Computed values

At the PBE+D3(BJ) level, 1T-tin diselenide shows a shear modulus (Hill average) of 19.64 GPa, a Young's modulus (Hill average) of 49.47 GPa, an elastic constant C11 of 102.8 GPa, an elastic constant C12 of 28.24 GPa and an elastic constant C13 of 17.76 GPa.